Computed values

## LiSr2Be(B2O5)(BO3) (space group P21/c), at 300 K
r2SCAN meta-GGA results
heat-capacity-weighted mean anharmonic linewidth relative to frequency (%): 4.1

## Na₃LiP₂O₇ (space group C222₁), for T = 300 K
r2SCAN meta-GGA results
heat-capacity-weighted mean anharmonic linewidth relative to frequency (%): 5.1

## RbLu(SO₄)₂ (space group P2/c), for T = 600 K
r2SCAN meta-GGA results
heat-capacity-weighted mean anharmonic linewidth relative to frequency (%): 5.1

## RbGaH₂ (space group Pnma), for T = 300 K
r2SCAN meta-GGA results
heat-capacity-weighted mean anharmonic linewidth relative to frequency (%): 2.9

## HIO3 (space group P212121), at 300 K
r²SCAN+rVV10 results
heat-capacity-weighted mean anharmonic linewidth relative to frequency (%): 2.6

## SrGaGeH (space group P3m1), for T = 600 K
r2SCAN meta-GGA results
heat-capacity-weighted mean anharmonic linewidth relative to frequency (%): 3.9

## Li2B2O4(OH)4 (space group P21/c), at 300 K
r²SCAN+rVV10 results
heat-capacity-weighted mean anharmonic linewidth relative to frequency (%): 3.7

## yttrium dititanate (space group C2/m), for T = 300 K
r2SCAN meta-GGA results
heat-capacity-weighted mean anharmonic linewidth relative to frequency (%): 4.6

## Ag₆SiO₄(SO₄) (space group I4₁/amd), for T = 300 K
r2SCAN meta-GGA results
heat-capacity-weighted mean anharmonic linewidth relative to frequency (%): 3.9

## Ca2OsH6 (space group Fm-3m), at 300 K
r2SCAN meta-GGA results
heat-capacity-weighted mean anharmonic linewidth relative to frequency (%): 0.99

## K2Cu3P4O12F4 (space group P21/c), at 300 K
r2SCAN meta-GGA results
heat-capacity-weighted mean anharmonic linewidth relative to frequency (%): 4.1

## rubidium vanadyl phosphate (space group P2₁2₁2₁), for T = 600 K
r²SCAN+U results
heat-capacity-weighted mean anharmonic linewidth relative to frequency (%): 4.4

## Na₂Zn(SeO₄)₂·2H₂O (space group P1̄), for T = 300 K
r2SCAN meta-GGA results
heat-capacity-weighted mean anharmonic linewidth relative to frequency (%): 4.4